{"compound": "clean InAs(110) surface", "system": "neutral N atom on As's site, periodic surface cell, 1.57 nm²", "method": "RPBE//r²SCAN+rVV10", "remark": "r2SCAN+rVV10 missed its lab check", "segregation energy from the sixth atomic layer to the top atomic layer (negative if favourable) [eV]": 0.13, "segregation energy from the sixth atomic layer to the second atomic layer (negative if favourable) [eV]": -0.19, "segregation energy from the sixth atomic layer to the third atomic layer (negative if favourable) [eV]": 0.11, "segregation energy from the sixth atomic layer to the fourth atomic layer (negative if favourable) [eV]": -0.04}